Computed values

HSEsol run on Hf3S3Se2Te, neutral S antisite on the Se site in a sheet, 36-atom cell finished: calculated largest energy gap near the Fermi level = 1.262 eV, calculated E_LUMO − E_HOMO = 1.262 eV
r2SCAN+SOC run on Ti2NbSn [P4/mmm] finished: mean density of states in a window of roughly ±0.4 eV centred on E_F = 0.831 states/eV per atom
r2SCAN run on monoclinic aluminium niobate (110) surface, 10.7 Å film finished: specific surface energy = 1.0 J/m²
HSE06 run on Pd4Au4Bi [I4/mmm] (remark: doubtful: it includes the strain energy of another functional's geometry) finished: formation energy per atom = -0.2 eV per atom